Simulation summary

According to r²SCAN+rVV10, one CH4 molecule in TiSi2O6 with an amorphous structure (at one cell's bottleneck, in a ring of 1 Ti, 7 Si and 8 O atoms, centred 1.74 Å from the nearest atom of the undisturbed glass, closest contact H to O 2.19 Å, at the transition state) (remark: a learned potential made the glass) has a 13th highest guest harmonic frequency in the frozen-host approximation of 330 1/cm and a 14th highest guest harmonic frequency in the frozen-host approximation of 240 1/cm.
At the r²SCAN+rVV10 level, one H2O molecule in amorphous Na2Si2O5 (at one cell's bottleneck, in a ring of 4 Na, 2 Si and 6 O atoms, centred 1.45 Å from the nearest atom of the undisturbed glass, closest contact H to O 1.53 Å, at the transition state) (remark: a learned potential made the glass; bonds of the glass change; for the intact gas, which may also react with the glass; a lower path may be missing) shows a rigid-host harmonic ω_max of the guest of 3790 1/cm, a harmonic vibrational frequency of the guest's 2nd highest mode with the glass atoms frozen of 2830 1/cm, a 3rd largest harmonic wavenumber of the guest species with the host immobilized of 1570 1/cm, a 4th highest guest harmonic frequency in the frozen-host approximation of 990 1/cm, a 5th highest guest harmonic frequency in the frozen-host approximation of 660 1/cm and a 6th highest guest harmonic frequency in the frozen-host approximation of 590 1/cm.
At the r²SCAN+rVV10 level, one N2 molecule in amorphous GeSe2 (at one cell's lowest site, centred 3.3 Å from the nearest atom of the undisturbed glass, closest contact N to Se 3.42 Å, at rest) (remark: a learned potential made the glass) shows a rigid-host harmonic ω_max of the guest of 2480 1/cm, a harmonic vibrational frequency of the guest's 2nd highest mode with the glass atoms frozen of 130 1/cm, a 3rd largest harmonic wavenumber of the guest species with the host immobilized of 110 1/cm, a 4th highest guest harmonic frequency in the frozen-host approximation of 90 1/cm, a 5th highest guest harmonic frequency in the frozen-host approximation of 60 1/cm and a 6th highest guest harmonic frequency in the frozen-host approximation of 60 1/cm.